In2KCl3 [Immm] by LDA => lowest optical phonon at the zone centre (negative if imaginary) -49.36 cm⁻¹
SnReTeO8 [P3m1] by r2SCAN+rVV10 => density of states within about 0.4 eV of the Fermi level 0.160 states/eV per atom
Sc2Se2Te, isolated sheet, ε_biax = +1.2% in plane by HSEsol => electron affinity 4.46 eV
L12 Cu3Ag [Pm-3m] by EAM (force field) => bulk modulus 146 GPa
SnAgCa2 [Amm2], (100) in-plane biaxial strain of +2.4% by PBEsol => longest distance from Sn to its first shell of neighbours 3.355 Å, strain normal to the (100) plane -1.341 %
ZrAg2BaTe4 [Cmm2] by HSE06 => calculated band gap 1.93 eV
SnHfO4 [Cmmm], (001) in-plane biaxial strain of +1% by PBEsol => lowest optical phonon at the zone centre (negative if imaginary) 119.9 cm⁻¹, mean electronic relative permittivity 4.537, long-wavelength refractive index (mean over directions) 2.130
Nb3HfSi3Ge [Pm] by MACE-MPA-0 (machine-learned potential) => formation energy -0.57 eV per atom